DFT results

SrY3O5 [Cmcm]; r2SCAN+rVV10; volume per atom: 14.6 Å^3/atom
tetragonal O12Sb5Y3 [P4mm]; r²SCAN; volume per atom: 15.1 Å^3/atom